Calculated properties

Calculations on ottemannite tin sesquisulfide (temperature: 300, bands: hse06, carriers: electrons, doping: 19) with strained cells' stresses (r2SCAN+rVV10) yield a longitudinal elastic constant supplied to AMSET of 56 GPa.
Calculations on AlSiCN (Pmn21) (temperature: 900, bands: hse06, carriers: holes, doping: 19) with strained cells' stresses (r2SCAN+rVV10) yield a longitudinal elastic constant supplied to AMSET of 433 GPa.
With strained cells' stresses (r2SCAN), we obtain for Ba3Sn2O7 (I4/mmm) a longitudinal elastic constant supplied to AMSET of 217 GPa.
With strained cells' stresses (r2SCAN), we obtain for Mg4TeSe2S (Pmn21, no. 31) (temperature: 600, bands: hse06, carriers: holes, doping: 19) a longitudinal elastic constant supplied to AMSET of 71 GPa.
Calculations on MgAg2SiSe4 (I-42m, no. 121) with strained cells' stresses (r2SCAN) yield a longitudinal elastic constant supplied to AMSET of 74 GPa.
Calculations on aluminum tantalate (AlTaO4) (C2/m, no. 12) with strained cells' stresses (r2SCAN) yield a longitudinal elastic constant supplied to AMSET of 321 GPa.
With strained cells' stresses (r2SCAN+rVV10), we obtain for AlCdAsSe (R3m, no. 160) a longitudinal elastic constant supplied to AMSET of 102 GPa.
Calculations on TiGeO3 (R-3, no. 148) with strained cells' stresses (r2SCAN+U+rVV10) yield a longitudinal elastic constant supplied to AMSET of 88 GPa.